HSE06 predicts that a neutral Ga vacancy (4-fold site) in Ba2CuGa3Al4 [P-4m2] (30-atom cell) has an electronic density of states near the Fermi level (within about 0.4 eV) of 0.330 states/eV per atom.